Computed values

scalar-relativistic r2SCAN predicts that a free pair of neutral sulfur and iridium atoms (lowest potential curve found, separated-atom asymptote set to zero) (remark: not checked against measurements; lacks spin-orbit coupling, which matters here) has an interaction energy ΔE_int at 1 Å of 123.9 eV, an interaction energy ΔE_int at 1.1 Å of 75.27 eV, an interaction energy ΔE_int at 1.2 Å of 44.71 eV, an interaction energy ΔE_int at 1.3 Å of 25.48 eV, an interaction energy ΔE_int at 1.4 Å of 13.32 eV and an interaction energy ΔE_int at 1.5 Å of 5.644 eV.
scalar-relativistic MP2 gives a free pair of neutral magnesium and hafnium atoms (lowest potential curve found, separated-atom asymptote set to zero) (remark: not checked against measurements; lacks spin-orbit coupling, which matters here) an interaction energy ΔE_int at 1.5 Å of 15.65 eV, an interaction energy ΔE_int at 1.6 Å of 11.22 eV, an interaction energy ΔE_int at 1.8 Å of 6.247 eV, an interaction energy ΔE_int at 2 Å of 3.643 eV, an interaction energy ΔE_int at 2.2 Å of 2.007 eV and an interaction energy ΔE_int at 2.8 Å of 0.058 eV.
scalar-relativistic PBE0 predicts that a free pair of neutral cobalt and selenium atoms (lowest potential curve found, separated-atom asymptote set to zero) (remark: not checked against measurements) has an interaction energy ΔE_int at 1.2 Å of 36.61 eV, an interaction energy ΔE_int at 1.3 Å of 22.07 eV, an interaction energy ΔE_int at 1.4 Å of 12.37 eV, an interaction energy ΔE_int at 1.5 Å of 6.170 eV, an interaction energy ΔE_int at 1.6 Å of 2.224 eV and an interaction energy ΔE_int at 1.8 Å of -1.703 eV.
scalar-relativistic r2SCAN gives a free pair of neutral nitrogen and germanium atoms (lowest potential curve found, separated-atom asymptote set to zero) (remark: not checked against measurements) an interaction energy ΔE_int at 0.9 Å of 54.04 eV, an interaction energy ΔE_int at 1 Å of 30.76 eV, an interaction energy ΔE_int at 1.1 Å of 15.97 eV, an interaction energy ΔE_int at 1.2 Å of 6.864 eV, an interaction energy ΔE_int at 1.3 Å of 1.469 eV and an interaction energy ΔE_int at 1.4 Å of -1.545 eV.
scalar-relativistic Hartree-Fock gives a free pair of neutral silicon and indium atoms (lowest potential curve found, separated-atom asymptote set to zero) (remark: not checked against measurements) an interaction energy ΔE_int at 2 Å of 1.329 eV and an interaction energy ΔE_int at 2.2 Å of -0.396 eV.
scalar-relativistic MP2 predicts that a free pair of neutral germanium and strontium atoms (lowest potential curve found, separated-atom asymptote set to zero) (remark: not checked against measurements) has an interaction energy ΔE_int at 0.9 Å of 226.4 eV, an interaction energy ΔE_int at 1 Å of 148.5 eV, an interaction energy ΔE_int at 1.1 Å of 99.15 eV, an interaction energy ΔE_int at 1.2 Å of 66.63 eV, an interaction energy ΔE_int at 1.3 Å of 44.92 eV and an interaction energy ΔE_int at 1.4 Å of 30.41 eV.
scalar-relativistic LDA predicts that a free pair of neutral selenium and bromine atoms (lowest potential curve found, separated-atom asymptote set to zero) (remark: not checked against measurements) has an interaction energy ΔE_int at 0.3 Å of 7691.1 eV, an interaction energy ΔE_int at 0.35 Å of 5156.5 eV, an interaction energy ΔE_int at 0.4 Å of 3602.2 eV, an interaction energy ΔE_int at 0.45 Å of 2564.8 eV, an interaction energy ΔE_int at 0.5 Å of 1879.0 eV and an interaction energy ΔE_int at 0.6 Å of 1068.3 eV.
scalar-relativistic Hartree-Fock gives an isolated pair of neutral Al and Ba atoms (lowest electronic state found, relative to the separate atoms) (remark: not checked against measurements) an interaction energy ΔE_int at 1.2 Å of 75.01 eV, an interaction energy ΔE_int at 1.3 Å of 54.36 eV, an interaction energy ΔE_int at 1.4 Å of 38.91 eV, an interaction energy ΔE_int at 1.5 Å of 27.79 eV, an interaction energy ΔE_int at 1.6 Å of 19.93 eV and an interaction energy ΔE_int at 1.8 Å of 10.54 eV.
scalar-relativistic MP2 gives a free pair of neutral boron and iodine atoms (lowest potential curve found, separated-atom asymptote set to zero) (remark: not checked against measurements) an interaction energy ΔE_int at 1.1 Å of 38.21 eV, an interaction energy ΔE_int at 1.2 Å of 23.80 eV, an interaction energy ΔE_int at 1.3 Å of 13.92 eV, an interaction energy ΔE_int at 1.4 Å of 7.263 eV, an interaction energy ΔE_int at 1.5 Å of 2.864 eV and an interaction energy ΔE_int at 1.6 Å of 0.018 eV.
scalar-relativistic r2SCAN predicts that a free pair of neutral neon and tantalum atoms (lowest potential curve found, separated-atom asymptote set to zero) (remark: not checked against measurements) has an interaction energy ΔE_int at 0.6 Å of 577.5 eV and an interaction energy ΔE_int at 0.7 Å of 325.8 eV.
scalar-relativistic LDA gives a free pair of neutral carbon and tantalum atoms (lowest potential curve found, separated-atom asymptote set to zero) (remark: not checked against measurements) an interaction energy ΔE_int at 0.2 Å of 6988.9 eV, an interaction energy ΔE_int at 0.25 Å of 4246.3 eV, an interaction energy ΔE_int at 0.3 Å of 2762.6 eV, an interaction energy ΔE_int at 0.35 Å of 1863.2 eV, an interaction energy ΔE_int at 0.4 Å of 1287.2 eV and an interaction energy ΔE_int at 0.45 Å of 911.5 eV.
scalar-relativistic PBE0 predicts that a free pair of neutral hydrogen and iron atoms (lowest potential curve found, separated-atom asymptote set to zero) (remark: not checked against measurements) has an interaction energy ΔE_int at 0.25 Å of 394.0 eV, an interaction energy ΔE_int at 0.3 Å of 259.0 eV, an interaction energy ΔE_int at 0.35 Å of 174.6 eV, an interaction energy ΔE_int at 0.4 Å of 120.6 eV, an interaction energy ΔE_int at 0.45 Å of 85.15 eV and an interaction energy ΔE_int at 0.5 Å of 61.39 eV.
scalar-relativistic MP2 gives a free pair of neutral phosphorus and ruthenium atoms (lowest potential curve found, separated-atom asymptote set to zero) (remark: not checked against measurements) an interaction energy ΔE_int at 0.2 Å of 11800.7 eV, an interaction energy ΔE_int at 0.25 Å of 7228.8 eV, an interaction energy ΔE_int at 0.3 Å of 4755.6 eV, an interaction energy ΔE_int at 0.35 Å of 3315.3 eV, an interaction energy ΔE_int at 0.4 Å of 2352.4 eV and an interaction energy ΔE_int at 0.45 Å of 1676.8 eV.
scalar-relativistic r2SCAN gives an isolated Bi⁰–Bi⁰ atom pair (lowest potential curve found, separated-atom asymptote set to zero) (remark: not checked against measurements; lacks spin-orbit coupling, which matters here) an interaction energy ΔE_int at 1.2 Å of 194.6 eV, an interaction energy ΔE_int at 1.3 Å of 127.4 eV, an interaction energy ΔE_int at 1.4 Å of 84.06 eV, an interaction energy ΔE_int at 1.5 Å of 55.67 eV, an interaction energy ΔE_int at 1.6 Å of 36.74 eV and an interaction energy ΔE_int at 1.8 Å of 15.19 eV.
scalar-relativistic CCSD(T) predicts that an isolated pair of neutral Li and Ar atoms (lowest electronic state found, relative to the separate atoms) (remark: not checked against measurements) has an interaction energy ΔE_int at 3.25 Å of 0.058 eV.
scalar-relativistic CCSD(T) predicts that a free pair of neutral manganese and silver atoms (lowest potential curve found, separated-atom asymptote set to zero) (remark: not checked against measurements) has an interaction energy ΔE_int at 1.4 Å of 24.75 eV, an interaction energy ΔE_int at 1.5 Å of 16.23 eV, an interaction energy ΔE_int at 1.6 Å of 10.31 eV, an interaction energy ΔE_int at 1.8 Å of 3.808 eV, an interaction energy ΔE_int at 2 Å of 0.918 eV and an interaction energy ΔE_int at 2.2 Å of -0.336 eV.